First-principles data

Na1 Nb1 O2 [P63/mmc]
functional: DD-RSH-CAM with spin-orbit coupling
calculated excess of the least direct gap over the band gap by DD-RSH-CAM: 0.12 eV

RbAgZrSeS2 [Cmcm]
functional: DD-RSH-CAM with spin-orbit coupling
calculated excess of the least direct gap over the band gap by DD-RSH-CAM: 0.00 eV

spinel Y2CdSe4 [Fd-3m]
functional: DD-RSH-CAM with spin-orbit coupling
calculated excess of the least direct gap over the band gap by DD-RSH-CAM: 0.00 eV

Li6Ca3MgP2N8 [Pm]
functional: DD-RSH-CAM
calculated excess of the least direct gap over the band gap by DD-RSH-CAM: 0.46 eV

As4 Cd1 Hg1 Si2 [P2221]
functional: DD-RSH-CAM with spin-orbit coupling
calculated excess of the least direct gap over the band gap by DD-RSH-CAM: 0.00 eV

Ca3 Mg1 O16 Te4 [P2]
functional: DD-RSH-CAM with spin-orbit coupling
calculated excess of the least direct gap over the band gap by DD-RSH-CAM: 0.00 eV

BeGaAlGeN4 [Pc]
functional: DD-RSH-CAM with spin-orbit coupling
calculated excess of the least direct gap over the band gap by DD-RSH-CAM: 0.00 eV

NaAlGeTe4 [I-4]
functional: DD-RSH-CAM with spin-orbit coupling
calculated excess of the least direct gap over the band gap by DD-RSH-CAM: 0.28 eV

dysprosium aluminum garnet (Dy3Al5O12)
functional: DD-RSH-CAM
remark: 4f levels left out
calculated excess of the least direct gap over the band gap by DD-RSH-CAM: 0.00 eV

Ag1 Al1 In1 Li1 O4 [P21/m]
functional: DD-RSH-CAM with spin-orbit coupling
calculated excess of the least direct gap over the band gap by DD-RSH-CAM: 0.02 eV

LiCu2PS4 [Pmn21]
functional: DD-RSH-CAM with spin-orbit coupling
calculated excess of the least direct gap over the band gap by DD-RSH-CAM: 0.07 eV

Al2 As1 Sb1 [R3m]
functional: DD-RSH-CAM with spin-orbit coupling
calculated excess of the least direct gap over the band gap by DD-RSH-CAM: 0.00 eV